DFT results

compound & symmetry & theory & shear modulus [GPa] & Young's modulus [GPa] \\
\hline
tetragonal Sr$_{3}$PbF$_{8}$ & I4/mmm & r2SCAN+rVV10 & 33 & 86 \\
monoclinic Pd$_{4}$GaGe$_{3}$ & Pm & r2SCAN & 56 & 147 \\